First-principles data

2-butyne adsorbed on bare Cu(111), coverage 1.14 per nm², intact | vdW-DF2 | shortest C_ads–Cu_surf bond distance 2.14 Å